1. wurtzite gallium mononitride, Fe-F pair (Fe_{Ga}–F_{N}), charge +1, spin 2, about Cs symmetry, nucleus: Ga with 4 N at 1.94 to 1.96 Å, 2.88 Å from the atom with the most spin, mean of 2 alike: PBEsol on HSE06 geometries ⁶⁹Ga quadrupolar coupling constant CQ 2.74 MHz, N↑ − N↓ in the atom's Voronoi cell 0.004 electrons
2. amorphous indium gallium zinc oxide with an atomic ratio of In:Ga:Zn = 1:4:1, O atom (bonded to 1 In, 1 Ga and 1 Zn; 2.84 Å from the defect) at an O vacancy holding one H (charge +1; as H on metal; the missing O was bonded to 3 Ga and 1 Zn; nearest metals Ga at 1.8 Å, Ga at 2.0 Å, Ga at 2.4 Å, Zn at 2.6 Å and Ga at 3.6 Å): r²SCAN (remark: such values missed their lab check; a learned potential made the glass) ¹⁷O quadrupole coupling C_Q (eQV_zz/h) 5.20 MHz, EFG asymmetry parameter η 0.60
3. baddeleyite-type hafnium(IV) oxide, Y-Sn pair (Y_{Hf}–Sn_{Hf}), charge 0, spin 1/2, about C1 symmetry, nucleus: Y with 7 O at 2.15 to 2.39 Å, part of the defect, 4.5 Å from the atom with the most spin: PBEsol on HSE06 geometries N↑ − N↓ in the atom's Voronoi cell 0.009 electrons
4. reaction Mo((CH3)3CN)2(N(CH3)2)2* → Mo((CH3)3CN)2(N(CH3)2)* + N(CH3)2* on Si-terminated tetragonal MoSi2(112) precovered with 4.8 H per nm², A = 1.65 nm²: harmonic transition-state theory on r2SCAN+rVV10//rev-vdW-DF2 (remark: the same calculation in rev-vdW-DF2 missed its lab check on clean surfaces' barriers; may be too fast, as any rise to the separated fragments isn't counted) log₁₀ of the forward rate constant kf (s⁻¹) at 200 °C 10.1, log₁₀ of the forward rate constant kf (s⁻¹) at 300 °C 10.7, log₁₀ of the forward rate constant kf (s⁻¹) at 400 °C 11.1, log10(reaction probability per collision from the gas) at 300 °C, site blocking by the layer ignored 0.0
5. SiHCl2–Cl bond-breaking step SiHCl3* → SiHCl2* + Cl* on Si-terminated NiSi2(111) with 7.8 CO nm⁻² preadsorbed, A = 1.15 nm²: optB88-vdW//rev-vdW-DF2 (remark: the same calculation in rev-vdW-DF2 missed its lab check on clean surfaces' barriers; the surface itself rearranges; the layer rearranges into a lower form than its reference; the layer has a lower arrangement that the search missed; counts from the reactant's rearranged layer; the top may be too high, as its layer is in a higher form than the reactant's; the layer is metastable; the barrier may be too low, as DFT didn't follow the whole path) intrinsic activation energy of the surface step, from the adsorbed reactant 2.37 eV
6. Si vacancy near the interface of SiO2 on the polar faces of 4H-SiC (model 3), Si face ((0001)) of 4H-SiC in contact with SiO2, interface 1, 0.6 Å in on the 4H-SiC side, 3 C + 1 O neighbours bonded: HSE (remark: one site in one model; the defect moves or rebonds away from this site; includes a wider rearrangement of the stack; this method missed its lab check) effective Hubbard correlation energy U of the defect at charge -1 -0.31 eV
7. bare siloxane-reconstructed α-quartz SiO2(0001), etch step (*O)3SiF + HF(g) + H2O(g) → (*O)2SiF2 + *OH + H2O(g) (HF breaking the Si-O back bond, with H2O as the proton's relay; once the site has reacted with 1 HF), in-plane cell area of 1.44 nm²: HSE06-D3(BJ)//r2SCAN+rVV10 with a CCSD(T) cluster correction (remark: not checked against measurements; a better way to the gas may need less) energy required to desorb the volatile reaction product 0.44 eV
8. amorphous indium gallium zinc oxide with an atomic ratio of In:Ga:Zn = 2:3:1, O atom (neighbours Ga at 1.89 Å (which has 4 O), Ga at 1.93 Å (5 O), In at 2.23 Å (6 O), In at 2.51 Å (5 O); 3.37 Å from the defect) at an O vacancy holding one H (charge +1; as H on metal; the missing O was bonded to 1 In, 1 Ga and 2 Zn; nearest metals Zn at 1.9 Å, Zn at 2.0 Å, Ga at 2.1 Å, In at 2.4 Å and In at 3.3 Å): r2SCAN ΔSCF (remark: not checked against measurements; a learned potential made the glass; without the cell's charged background, about 0.2 eV higher per unit of positive charge) oxygen 1s core-level binding energy minus its mean value in the film without defects 0.43 eV
9. an extra Ir atom in amorphous Hf2Si2O5N2, charge +1, mean over cells: DD-PBE0 on r2SCAN geometries (remark: not checked against measurements; a learned potential made the glass; a lower path may be missing) migration energy barrier to a distance of 10 Å, referenced to the lowest site 3.30 eV
10. Zn at the Mo(110)/bcc Ta(110) coincidence interface, solute coverage 1 atom per 0.63 nm², 9:8 coincidence cell, 19.5° rotation, Ta strained 1.1% and 1.1%: r²SCAN (remark: not checked against measurements; an idealized interface, with no sites tried inside the Ta; an atom of the conductor has entered the other material) lowest segregation energy, referenced to a substitutional site in bulk Mo (negative values favour segregation) -0.38 eV
11. hafnium(IV) silicate (space group I4_1/amd, no. 141), Ni incorporated on the Hf sublattice, charge -1, spin 3/2, about Cs symmetry, nucleus: Ni with 6 O at 1.99 to 2.13 Å, part of the defect and with the most spin: PBEsol on HSE06 geometries (remark: not checked against measurements) ⁶¹Ni quadrupole coupling constant -58.7 MHz
12. a single Pb adatom on monolayer WSe2: r2SCAN+rVV10 (remark: this method missed its lab check on barriers) ΔE_hop, easy direction 0.244 eV
13. (La, Na) co-doped Ruddlesden-Popper Sr4Ti3O10 (1 La and 1 Na on Sr sites per 2 formula units), most stable configuration found, zero-stress relaxation, SG P1, axes a ≤ b as in the ideal Ruddlesden-Popper cell: r2SCAN+rVV10 (remark: not checked against measurements; the Ruddlesden-Popper cell can't hold tilts that may lower it) a 3.874 angstrom, lattice constant b 3.875 angstrom, c-axis lattice constant 28.146 angstrom, volume per formula unit 211.25 Å³, average cation–anion–cation bond angle between linked octahedra 170.4 degrees, max. cell-angle deviation from 90° 0.1 degrees
14. dipalladium silicide (space group P-62m, no. 189), Cr incorporated on the Pd sublattice, energetically preferred site among the inequivalent ones: RPBE on r2SCAN geometries (remark: not checked against measurements) dissolution energy of Cr with elemental bulk Cr and Pd as reference states 1.10 eV
15. a-InGaZnO4 surface at a coverage of 6.9 OH/nm², band of the O-H stretch of OH bonded to Ga and In (one mode per cell) at the reacting site before the step O-SiH2(NEt2)* + H2O → O-SiH2(OH)* + HNEt2 (earlier: SiH2(NEt2)2 binds at O-H and loses NEt2 as HNEt2), simulation cell of 1.2 nm²: rev-vdW-DF2 (remark: not checked against measurements; one small patch, and a learned potential made the glass) IR intensity per cell from the dynamic dipole normal to the surface 13 km/mol
16. amorphous form of Ga2O3, O atom (neighbours Ga at 1.88 Å (which has 4 O), Ga at 1.93 Å (4 O), Ga at 1.94 Å (5 O); 2.36 Å from the defect) at an O vacancy (charge 0; the missing O was bonded to 3 Ga; nearest metals Ga at 1.5 Å, Ga at 1.6 Å, Ga at 2.1 Å, Ga at 3.2 Å and Ga at 3.4 Å): LAK ΔSCF on r2SCAN geometries (remark: not checked against measurements; a learned potential made the glass) oxygen 1s core-level binding energy minus its mean value in the film without defects 0.17 eV